According to HISS, a near-interfacial As vacancy in the Al2O3/GaAs(001) heterostructure (Ga-terminated substrate) (1.7 Å into the GaAs from interface 1, the upper cation-terminated (001) face of GaAs against Al2O3, site bonded to 4 Ga) (remark: one site in one model; a metastable level in HSE06; the defect moves or rebonds away from this site; includes a wider rearrangement of the stack; a lower state of another sort isn't counted; not converged with the cell's size; the same calculation in HSE06 missed its lab check) has a transition level above valence band of GaAs (+1/0) of 1.10 eV.